First-principles data

| Compound | Symmetry | System | Method | Remark | Formation enthalpy [eV] |
|---|---|---|---|---|---|
| FePd7 | I4/mmm | neutral Pd vacancy defect (next to 2 Fe and 10 Pd), 32-atom cell, Fe-rich | PET-OMat-S (machine-learned potential) | - | 1.26 |
| TiBr2I | Amm2 | neutral O interstitial, 32-atom cell, from the pure elements | SevenNet-l3i5 (machine-learned potential) | doubtful: it includes the strain energy of another functional's geometry | -2.17 |
| Zr5C4N | C2/m | neutral C vacancy (site 1 of 2), 30-atom cell, from the pure elements | PET-MAD-S 1.6 (machine-learned potential) | - | 1.57 |
| Pb4CdS5 | Immm | neutral Pb vacancy defect (site 2 of 2), 30-atom cell, from the pure elements | DFT (LDA) | doubtful: it includes the strain energy of another functional's geometry | 2.56 |
| ordered W0.75Mo0.25O2 | Cm | neutral O vacancy defect (site 4 of 8), 36-atom cell, from the pure elements | DFT-PBEsol | - | 5.15 |
| ScSb3Se6 | P1 | neutral Se-on-Sb antisite (site 2 of 3), 30-atom cell, from the pure elements | DFT (LDA) | doubtful: it includes the strain energy of another functional's geometry | 1.66 |
| ordered Hf0.5Ti0.5W7 | Cmmm | neutral W vacancy defect (site 6 of 6), 32-atom cell, from the pure elements | r2SCAN+SOC | doubtful: it includes the strain energy of another functional's geometry | 3.63 |
| InAl2B2As5 | P1 | neutral B vacancy defect (site 1 of 2), 30-atom cell, from the pure elements | DFT-r2SCAN | doubtful | 1.51 |
| ZrPt6Cu | P4/mmm | neutral Cu-on-Pt antisite (next to 4 Cu and 8 Pt), 32-atom cell, from the pure elements | DFT-r2SCAN | - | 0.11 |
| ordered RbMg0.5Cd0.5F3 | Fm-3m | neutral Rb vacancy defect, 30-atom cell, from the pure elements | DFT-HSE06 | doubtful: it includes the strain energy of another functional's geometry | 7.49 |
| Ir3PtAl4 | P4/mmm | neutral Al vacancy (13-fold site), 32-atom cell, from the pure elements | TPSS | doubtful: it includes the strain energy of another functional's geometry | 2.40 |
| MgZn6O7 | Cm | neutral Zn vacancy defect (site 4 of 6), 28-atom cell, from the pure elements | MACE-MPA-0 (machine-learned potential) | - | 4.67 |
| In3Ga3P2As4 | P3m1 | neutral Ga vacancy defect (site 2 of 3), 48-atom cell, from the pure elements | DFT-r2SCAN | doubtful | 3.46 |
| Sc2RhGa8 | Cmmm | neutral Ga vacancy defect (site 2 of 3), 33-atom cell, from the pure elements | r2SCAN+D3(BJ) | - | 1.22 |
| Ca2Rh4InSb3 | P-4m2 | neutral Sb vacancy (5-fold site), 30-atom cell, from the pure elements | vdW-DF-C09 | doubtful: it includes the strain energy of another functional's geometry | 3.59 |
| HfNi4Au | F-43m | neutral Ni vacancy defect, 24-atom cell, from the pure elements | DFT-r2SCAN | - | 1.55 |
| Cs2NaAsBr6 | Fm-3m | neutral Cu in an interstitial position, 30-atom cell, from the pure elements | DFT-PBEsol | - | 1.26 |
| Ca2ZnO3 | Immm | neutral Ca-on-Zn antisite, 30-atom cell, from the pure elements | r2SCAN+D3(BJ) | - | -3.52 |
| PuCl3 (plutonium trichloride) | P63/m | neutral He in an interstitial position, 24-atom cell, Pu-rich | DFT-PBEsol | - | 0.16 |
| Ga3Al4P3Sb4 | Cm | neutral Ga vacancy (next to 4 Sb), 42-atom cell, from the pure elements | DFT-PBEsol | doubtful | 1.93 |
| W3VS5Se3 | P3m1 | neutral H in an interstitial position, 36-atom cell, from the pure elements | DFT-r2SCAN | doubtful: it includes the strain energy of another functional's geometry | 0.16 |
| BaPd6Ge4 | P-6m2 | neutral Ge interstitial, 33-atom cell, from the pure elements | r2SCAN+SOC | doubtful: it includes the strain energy of another functional's geometry | 2.64 |
| Ga6NP5 | C222 | neutral Cu in an interstitial position, 24-atom cell, from the pure elements | MS0 | doubtful: it includes the strain energy of another functional's geometry | 2.25 |
| ordered In0.5Al2.5N2P | Cm | neutral Al vacancy defect (site 5 of 5), 36-atom cell, from the pure elements | optB88-vdW | doubtful: it includes the strain energy of another functional's geometry | 2.61 |
| Cs2GeI4 | I4/mmm | neutral I antisite on the Ge site, 35-atom cell, from the pure elements | DFT-PBEsol | - | 1.99 |
| CaIn6Sn | P4/mmm | neutral Ca vacancy defect, 32-atom cell, from the pure elements | DFT-HSE06 | doubtful: it includes the strain energy of another functional's geometry | 1.68 |
| CaZnIn | P31m | neutral In antisite on the Zn site, 27-atom cell, from the pure elements | DFT-r2SCAN | - | -0.53 |
| KCa2O6I | R3 | neutral Ca vacancy (site 1 of 2), 40-atom cell, from the pure elements | BLYP | doubtful: it includes the strain energy of another functional's geometry | 9.04 |
| Si8CGe7 | Pmm2 | neutral Ge vacancy defect (site 3 of 5), 32-atom cell, from the pure elements | DFT (LDA) | doubtful: it includes the strain energy of another functional's geometry | 2.69 |
| Ti3MnRh4 | P4/mmm | neutral Ti vacancy (next to 4 Mn, 8 Rh and 2 Ti), 32-atom cell, from the pure elements | DFT-r2SCAN | not the ground state; doubtful: it includes the strain energy of another functional's geometry | 2.19 |
| Nb3W2Mo | P4mm | neutral W vacancy defect (14-fold site), 24-atom cell, from the pure elements | DFT-HSE06 | doubtful: it includes the strain energy of another functional's geometry | 4.36 |
| ZrNb3N4 | P-6m2 | neutral N vacancy (next to 6 Nb), 32-atom cell, from the pure elements | DFT-HSE06 | doubtful: it includes the strain energy of another functional's geometry | 3.30 |